Calculated properties

- CH3 on H-terminated Si0.5Ge0.5(100)-(2×1), with one H per dimer atom, coverage 0.82 per nm², intact: rev-vdW-DF2//r2SCAN+rVV10 (remark: not checked against measurements; one random arrangement of the alloy; at best metastable, as a reacted form is lower in r2SCAN+rVV10; a bond of the surface opens) adsorption energy E_ads (negative = exothermic) -1.36 eV
- Hf(NMe2)4 adsorbed on bare β-Mo2N(001), coverage 0.69 per nm², intact: vdW-DF2 (remark: the same calculation in r2SCAN+rVV10 missed its lab check; the surface is metastable, as it has a lower form) adsorption energy E_ads (negative = exothermic) -2.45 eV
- Mo(CO)6 on Mo(110) with 4.6 preadsorbed O atoms per nm², 1.75 nm² cell: rev-vdW-DF2 (remark: this method missed its lab check on clean surfaces) E_ads (negative if bound) -4.20 eV, change in adsorption energy relative to the clean surface (positive = weaker binding) 0.49 eV
- AlCl3 adsorbed on bare monoclinic ZrO2(001), coverage 0.93 per nm², intact: rev-vdW-DF2//r2SCAN+rVV10 (remark: not checked against measurements; counts from the monomer, though the vapour can be largely dimers; the surface is metastable, as it has a lower form; at best metastable, as a reacted form is lower in r2SCAN+rVV10) adsorption energy E_ads (negative = exothermic) -3.12 eV
- CH2C(OH)CHCO adsorbate on Pt(111): r2SCAN+rVV10//rev-vdW-DF2 (remark: the same calculation in rev-vdW-DF2 missed its lab check) E_ads (negative if bound) -3.37 eV, formation energy referenced to gas-phase CH4, H2O and H2 4.45 eV
- BuPO3H2 adsorbed on amorphous HfO2 with 6.7 OH per nm², coverage 0.42 per nm², intact: ωB97M-V//r2SCAN+rVV10 (remark: not checked against measurements; one small patch, and a learned potential made the glass; at best metastable, as a reacted form is lower in r2SCAN+rVV10) adsorption energy E_ads (negative = exothermic) -2.03 eV
- tricarbonyl(1,3-cyclohexadiene)ruthenium adsorbed on dried amorphous SiO2, with strained, exposed Si and 1.4 free OH per nm², coverage 0.69 per nm², intact: HSE06-D3//r2SCAN+rVV10 (remark: the same calculation in r2SCAN+rVV10 missed its lab check; one small patch, and a learned potential made the glass; the surface is metastable, as it has a lower form) adsorption energy E_ads (negative = exothermic) -0.87 eV
- SiH2Cl2 adsorbed on the clean MgO(100) surface, coverage 0.71 per nm², intact: rev-vdW-DF2//r2SCAN+rVV10 (remark: not checked against measurements; a bond of the surface opens) adsorption energy E_ads (negative = exothermic) -1.18 eV
- SiH4 on H-terminated diamond(100)-(2×1), one H per dimer atom, coverage 0.99 per nm², intact: rev-vdW-DF2//r2SCAN+rVV10 (remark: not checked against measurements) adsorption energy E_ads (negative = exothermic) -0.16 eV
- atomic H adsorbed on bare CoSi2(111), ending in a Si-Co-Si trilayer, coverage 0.91 per nm²: RPBE (remark: not checked against measurements) adsorption energy E_ads (negative = exothermic) -2.64 eV, adsorption energy per half H2 molecule consumed, free H2 as reference -0.35 eV
- W(NtBu)2(NMe2)2 adsorbed on 4H-SiC(0001), with one OH on each top Si atom, coverage 0.56 per nm², intact: HSE06-D3//r2SCAN+rVV10 (remark: not checked against measurements; an idealized termination) adsorption energy E_ads (negative = exothermic) -0.85 eV
- SiCl4* on Co/Si-terminated CoSi(100): r2SCAN+rVV10//rev-vdW-DF2 (remark: the same calculation in rev-vdW-DF2 missed its lab check; the slab's lower magnetic state isn't used) E_ads (negative if bound) -0.74 eV, formation energy referenced to gas-phase HCl, SiH4 and H2 -4.06 eV
- B2H6 adsorbed on fluorinated α-Al2O3(0001), with 15.3 bridging F per nm², coverage 0.73 per nm², intact: RPBE-D3//r2SCAN+rVV10 (remark: not checked against measurements) adsorption energy E_ads (negative = exothermic) -0.22 eV
- HCl/Si(100)-(2×1)-Br (one Br bonded to each dimer atom), coverage 0.85 per nm², intact: ωB97M-V//r2SCAN+rVV10 (remark: not checked against measurements) adsorption energy E_ads (negative = exothermic) -0.19 eV
- SiHBr3 adsorbed on Si-terminated tetragonal WSi2(112): r2SCAN+rVV10//rev-vdW-DF2 (remark: the same calculation in rev-vdW-DF2 missed its lab check) E_ads (negative if bound) -0.52 eV, formation energy referenced to gas-phase HBr, SiH4 and H2 -2.93 eV
- TiCl4 on the clean rutile TiO2(110) surface, coverage 0.87 per nm², intact: RPA+rSE@PBEsol//r2SCAN+rVV10 (remark: not checked against measurements; depends on the slab's thickness; at best metastable, as a reacted form is lower in r2SCAN+rVV10) adsorption energy E_ads (negative = exothermic) -0.90 eV
- RhCl(CO)2 adsorbed on Rh(211): rev-vdW-DF2 (remark: this method missed its lab check; some starts fell apart, so it may be short-lived) E_ads (negative if bound) -4.38 eV, formation energy relative to Rh(s), CH4(g), H2O(g), HCl(g) and H2(g) 0.65 eV
- Ir(acac)3 adsorbed on Si-precovered Ir(111) (7.4 Si/nm²), 1.61 nm² cell, acac: acetylacetonate: RPBE//rev-vdW-DF2 (remark: the same calculation in rev-vdW-DF2 missed its lab check on clean surfaces) E_ads (negative if bound) -0.12 eV, change in adsorption energy relative to the clean surface (positive = weaker binding) -1.65 eV
- Al(CH3)3* on acac-precovered Al3Sc(111) (mixed Al–Sc termination, 2.5 acac ligands/nm²), 2.03 nm² cell, acac: acetylacetonate: r2SCAN+rVV10//rev-vdW-DF2 (remark: the same calculation in rev-vdW-DF2 missed its lab check on clean surfaces; the layer rearranges into a higher form than its reference, and a lower one may exist) E_ads (negative if bound) -0.90 eV
- SiCl2 on Si-terminated NiSi2(111): r2SCAN+rVV10//rev-vdW-DF2 (remark: the same calculation in rev-vdW-DF2 missed its lab check) E_ads (negative if bound) -2.03 eV, formation energy referenced to gas-phase HCl, SiH4 and H2 -1.94 eV
- Al(CH3)3 on a clean Ni(111) slab, coverage 1.20 per nm², intact: rev-vdW-DF2 (remark: the same calculation in r2SCAN+rVV10 missed its lab check; counts from the monomer, though the vapour can be largely dimers; at best metastable, as a reacted form is lower in r2SCAN+rVV10) adsorption energy E_ads (negative = exothermic) -1.49 eV
- Mo(CO)6 adsorbate on a clean amorphous InGaZnO4 substrate, coverage 0.86 per nm², intact: rev-vdW-DF2//r2SCAN+rVV10 (remark: not checked against measurements; one small patch, and a learned potential made the glass) adsorption energy E_ads (negative = exothermic) -0.75 eV
- Al(CH3CH(CH2)CH3)I2* on Al-terminated Al3Ti(110): r2SCAN+rVV10//rev-vdW-DF2 (remark: the same calculation in rev-vdW-DF2 missed its lab check; an adsorbate has partly split; some starts fell apart, so it may be short-lived) E_ads (negative if bound) -2.20 eV, E_form using solid Al and CH4, HI and H2 gases as references -1.36 eV
- adsorbed Al(C2H5)2Cl on Al-terminated θ-CuAl2(001): r2SCAN+rVV10//rev-vdW-DF2 (remark: the same calculation in rev-vdW-DF2 missed its lab check) E_ads (negative if bound) -1.59 eV, E_form using solid Al and CH4, HCl and H2 gases as references 0.42 eV